Simulation summary

We ran transition-state theory on HSE06-D3(BJ)//r2SCAN+rVV10 (no better than guessing on published processes) on the initial uptake of SiH3Cl with no inhibitor on Ge(100) (bare, buckled dimers, p(2×2)) vs. SiO₂ (amorphous, 4.1 OH nm⁻²) (precursor partial pressure 10 Pa) (remark: r2SCAN+rVV10 missed its lab check on sticking probabilities; first steps on ideal surfaces, not a film's selectivity; one patch of a glass that a learned potential made; the limits are for a further step that takes 1 s or no time; the slab has a lower form; this approach missed its lab check on selectivity) and found that its lower limit of log10 of the uptake rate on bare Ge over that on SiO2 (400 °C) is 4.3, its lower limit of log10 of the uptake rate on bare Ge over that on SiO2 (500 °C) is 2.4, its lower limit of log10 of the uptake rate on bare Ge over that on SiO2 (600 °C) is 0.9, its upper limit of log10 of the uptake rate on bare Ge over that on SiO2 (400 °C) is 6.0, its upper limit of log10 of the uptake rate on bare Ge over that on SiO2 (500 °C) is 5.2 and its upper limit of log10 of the uptake rate on bare Ge over that on SiO2 (600 °C) is 4.6.